Calculated properties

monoclinic NbO5Ta [Cm], neutral missing tantalum atom (v_{Ta}), supercell of 28 atoms / DFT-PBE (remark: doubtful) / net spin magnetisation per cell: 5.002 μ_B / largest local magnetic moment (spin contribution): 1.198 μ_B
trigonal BaGa4Sn [P3m1] / WC (remark: doubtful: it includes the strain energy of another functional's geometry) / ΔH_mix relative to BaSn5 (P6/mmm) and BaGa5 (P6/mmm): 22.41 meV per atom
scheelite-type GeO4Zr (001) surface, film 5.3 angstroms in thickness / DFT-PBE / conduction band minimum below the vacuum level: 3.64 eV
InGaAlAs3 [P3m1] / hybrid DFT (HSE06) / calculated lowest direct bandgap: 0.742 eV
baddeleyite-type NbNO [P21/c], (010) surface, 10.0 Å film / DFT (r2SCAN) / conduction band minimum below the vacuum level: 2.03 eV
monoclinic AlAs2B3P2 (010) surface [Cm], film 3.4 angstroms in thickness / DFT-PBEsol / average nearest-neighbor distance: 1.956 angstrom / slab thickness between the outermost nuclei: 2.739 angstrom / minimum nearest-neighbour distance: 1.841 angstrom
InSb, (110) thin film, about 9 Å thick, with arsenic in place of the outermost antimony / r2SCAN+rVV10 / ionization energy: 4.95 eV
TaW7N8 [Pm], neutral W vacancy (site 1 of 7), 32-atom cell, from the pure elements / DFT-PBEsol / defect formation energy: -2.01 eV
trigonal BrC2Y3 [P-3m1] / hybrid DFT (HSE06) / calculated VBM–CBM gap: 0.81 eV
TiNiSi4 [R-3m] / PET-OMat-S (machine-learned potential) / cell volume per atom: 14.8 Å³/atom
tetragonal Ni3V13 [P4/mmm], neutral missing nickel atom (Va_{Ni}) (site 1 of 3), 32-atom supercell, Ni-rich conditions / DFT-PBE (remark: doubtful: it includes the strain energy of another functional's geometry) / defect formation energy: 2.23 eV
cubic Cu3Ni [Pm-3m] / AM05 / formation energy from the elements: 0.03 eV/atom